First-principles data

Crystal & Case & Theory & Remark & Result \\
\hline
chlorine-modified reconstructed m-HfO₂(001), with O replaced by 2 Cl (2.8 per 100 Å²) & recoil ejection of HfCl2 from the surface, kick along the outward normal to the group HfCl2 as a whole with ligands that it shared with its neighbours, which has 3 Hf-O and 2 Cl-Hf bonds to the surface and whose Hf lies 2.27 Å below the highest atom, 1.06 nm² cell at 0 K, one trajectory after a recoil of 11.56 eV, the departing fragment being the kicked atoms with any ligands that hung on them, less any that have broken away & r²SCAN molecular dynamics & may be off, as the trajectory didn't conserve energy well & force pulling the departing fragment back (at 20.04 fs) 5.50 eV/Å; force pulling the departing fragment back (at 38.04 fs) 6.12 eV/Å; force pulling the departing fragment back (at 62.04 fs) 4.13 eV/Å; force pulling the departing fragment back (at 92.04 fs) 2.96 eV/Å; force pulling the departing fragment back (at 131.04 fs) 1.95 eV/Å; force pulling the departing fragment back (at 182.04 fs) 1.39 eV/Å \\
amorphous InGaZnO₄ after 3.4 per nm² O-to-2 F replacements on the bare surface & recoil ejection of ZnF from the surface, kick along the outward normal to the group ZnF as a whole with ligands that it shared with its neighbours, which has 2 Zn-O, 2 Zn-F and 1 F-Ga bonds to the surface and whose Zn lies 1.20 Å below the highest atom, 1.16 nm² cell at 0 K, one trajectory after a recoil of 7.585 eV, the departing fragment being the kicked atoms with any ligands that hung on them, less any that have broken away & r²SCAN molecular dynamics & may be off, as the trajectory didn't conserve energy well; a learned potential made the glass & force pulling the departing fragment back (at 150.21 fs) -0.07 eV/Å; force pulling the departing fragment back (at 192.12 fs) -0.29 eV/Å \\
Si(111), with one H on each top Si atom, then modified (added HCl: 5.2 per nm²) & recoil ejection of SiCl3 from the surface, kick along the outward normal to the group SiCl3 as a whole, which has 1 Si-Si bond to the surface and whose Si lies 1.72 Å below the highest atom, 1.15 nm² cell at 0 K, one trajectory after a recoil of 6.102 eV, the departing fragment being the kicked atoms with any ligands that hung on them, less any that have broken away & r²SCAN molecular dynamics & - & force pulling the departing fragment back (at 185.59 fs) -0.03 eV/Å \\